{"compound": "gaseous CdI2", "system": "name: cadmium diiodide", "method": "binary-encounter-Bethe (BEB) theory on Hartree-Fock orbitals with an ωB97M-V threshold", "remark": "this method missed its lab check", "peak electron-impact total ionization cross section (TICS) [Å²]": 14.4}